First-principles data

With r²SCAN with HSE06 band edges, we obtain for antisite Cd on the Pt sublattice in CdPtGeO₅ [C2/c, #15] (remark: further charges may be stable) an ε(-/2-) − E_v of 0.74 eV and an E_c − ε(-/2-) of 1.62 eV.
Calculations on a N–N defect pair (N_{O}–N_{O}) in A-La₂O₃ with PBE0 (remark: the host may rearrange around N_O–N_O(+8); N_O–N_O(+8) may not be converged; N_O–N_O(+4) may not be converged; a level of N_O–N_O may be missing) yield an ε(8+/4+) − E_v of 0.89 eV.
With DD-RSH-CAM, we obtain for substitutional Mg on the Ga site in CuPt-ordered GaAs₀.₅P₀.₅ (site 3a: 0 0 0.5) an ε(0/-) − E_v of 0.04 eV and an E_c − ε(0/-) of 1.88 eV.
Calculations on Si vacancy in Be2SnSiAs4 [I-4] with r²SCAN with HSE06 band edges (remark: further charges may be stable) yield an ε(+/0) − E_v of 0.05 eV and an E_c − ε(+/0) of 1.26 eV.
Calculations on a vacancy on the Se sublattice in copper indium zirconium selenide CuInZrSe₃ [Cmcm, #63] (Wyckoff site 8f, x = 0, y = 0.37, z = 0.05) with DD-RSH-CAM (remark: further charges may be stable) yield an ε(2+/0) − E_v of 0.56 eV and an E_c − ε(2+/0) of 0.15 eV.
Calculations on a Ga–Pt defect pair (Ga_{Si}–Pt_{Si}) in Si with r2SCAN yield an ε(+/0) − E_v of 0.29 eV and an ε(0/-) − E_v of 0.62 eV.
With r²SCAN with HSE06 band edges, we obtain for a Pd interstitial in rubidium palladium hydride Rb₃PdH₅ [P4/mbm, #127] (remark: further charges may be stable) an ε(2+/+) − E_v of 0.46 eV, an E_c − ε(2+/+) of 3.35 eV, an ε(+/0) − E_v of 0.89 eV and an E_c − ε(+/0) of 2.92 eV.
Calculations on interstitial Ta in AlTaO4 [Pbcn] with DD-RSH-CAM (remark: further charges may be stable) yield an ε(0/-) − E_v of 4.88 eV and an E_c − ε(0/-) of 1.29 eV.
Calculations on substitutional Al on the Si site in CeSiO₄ [I4₁/amd, #141] with DD-RSH-CAM yield an ε(+/0) − E_v of 0.76 eV, an E_c − ε(+/0) of 4.68 eV, an ε(0/-) − E_v of 1.43 eV and an E_c − ε(0/-) of 4.00 eV.
Calculations on an O interstitial in Sc₂(SeO₃)₃ [P6₃/m, #176] with DD-RSH-CAM yield an ε(0/2-) − E_v of 5.76 eV and an E_c − ε(0/2-) of 2.23 eV.
With DD-RSH-CAM, we obtain for substitutional In on the Cd site in CdZnSi₂P₄ [I4̄, #82] an ε(+/0) − E_v of 2.14 eV and an E_c − ε(+/0) of 0.04 eV.
With DD-RSH-CAM, we obtain for a S interstitial in Mg₃Se₂S [Cc, #9] an ε(0/2-) − E_v of 3.61 eV and an E_c − ε(0/2-) of 1.19 eV.
With HSE06, we obtain for substitutional I on the Se site in bismuth aluminum selenide BiAl₂Se₄ [P4/nnc, #126] an ε(+/-) − E_v of 2.33 eV and an E_c − ε(+/-) of 0.69 eV.
With HSE06, we obtain for a vacancy on the Se sublattice in Ba₂AlSbSe₅ [Cmc2₁, #36] (site 4a: 0 0.29 0.01) (remark: further charges may be stable) an ε(2+/0) − E_v of 1.20 eV and an E_c − ε(2+/0) of 0.72 eV.
With DD-RSH-CAM, we obtain for a Bi interstitial in russellite Bi₂WO₆ an ε(5+/3+) − E_v of 1.55 eV, an E_c − ε(5+/3+) of 2.40 eV, an ε(3+/+) − E_v of 3.10 eV and an E_c − ε(3+/+) of 0.85 eV.
Calculations on F on O's site in KIO4 [I41/a] with HSE06 yield an ε(+/0) − E_v of 2.48 eV, an E_c − ε(+/0) of 1.96 eV, an ε(0/-) − E_v of 2.62 eV and an E_c − ε(0/-) of 1.82 eV.
Calculations on substitutional Al on the Hf site in tetragonal perovskite SrHfO₃ with r²SCAN with HSE06 band edges (remark: further charges may be stable; The perfect crystal gains by a distortion that a defect or a carrier set off in another calculation, so it is probably unstable at 0 K, and these numbers are for the undistorted form) yield an ε(0/-) − E_v of 1.14 eV and an E_c − ε(0/-) of 4.58 eV.
With r²SCAN with HSE06 band edges, we obtain for substitutional Eu on the Al site in Al₇BN₈ [Cm, #8] (crystallographic site 4b, atomic coordinates (0.34, 0.24, 0.17)) an ε(0/-) − E_v of 2.80 eV and an E_c − ε(0/-) of 2.29 eV.
Calculations on a S–Sn defect pair (S_{N}–Sn_{Ga}) in gallium nitride GaN with HSE06 yield an ε(2+/+) − E_v of 3.04 eV and an E_c − ε(2+/+) of 0.15 eV.
With HSE06, we obtain for Bi vacancy in Bi2SiO5 [Cmc21] (remark: further charges may be stable) an ε(2+/+) − E_v of 0.95 eV, an E_c − ε(2+/+) of 3.07 eV, an ε(+/3-) − E_v of 1.30 eV and an E_c − ε(+/3-) of 2.72 eV.
With r²SCAN+rVV10 with HSE06 band edges, we obtain for antisite Zn on the Te sublattice in zinc beryllium telluride Zn₃BeTe₄ [P4̄3m, #215] an ε(2+/+) − E_v of 0.58 eV, an E_c − ε(2+/+) of 2.20 eV, an ε(+/0) − E_v of 0.77 eV, an E_c − ε(+/0) of 2.00 eV, an ε(0/-) − E_v of 1.35 eV and an E_c − ε(0/-) of 1.43 eV.
With HSE06, we obtain for a Sr interstitial in strontium calcium arsenide SrCa₈As₆ [R3̄, #148] (remark: further charges may be stable) an ε(2+/+) − E_v of 1.81 eV, an E_c − ε(2+/+) of 0.24 eV, an ε(+/0) − E_v of 1.99 eV and an E_c − ε(+/0) of 0.06 eV.
Calculations on a vacancy on the N sublattice in calcium vanadium nitride Ca₃VN₃ [Cmcm, #63] (8g site at (0.19, 0.62, 0.25)) with DD-RSH-CAM yield an ε(2+/+) − E_v of 0.57 eV, an E_c − ε(2+/+) of 1.75 eV, an ε(+/0) − E_v of 1.67 eV and an E_c − ε(+/0) of 0.65 eV.
With r²SCAN with HSE06 band edges, we obtain for Ge vacancy in SrGeTeO6 [P312] an ε(2+/+) − E_v of 0.20 eV, an E_c − ε(2+/+) of 4.93 eV, an ε(+/0) − E_v of 1.77 eV, an E_c − ε(+/0) of 3.36 eV, an ε(0/-) − E_v of 2.77 eV and an E_c − ε(0/-) of 2.36 eV.